Within DFT (r2SCAN), Ba₄Ag₃AuAs₂P₂ in Imm2, No. 44 is found to have a density of 6.584 g/cm³, a mean distance to the nearest neighbour of 2.896 Å, a lattice constant a of 4.554 Å, a lattice constant b of 18.01 Å, a lattice constant c of 7.883 Å and a mean distance from Ag to its 3 nearest neighbours of 2.629 Å.